{"formula": "LiGaTi2O6", "sg": "Cm", "xc": "r²SCAN, of the electrons alone, at long wavelengths", "birefringence": 0.358, "refractive index n": 2.211}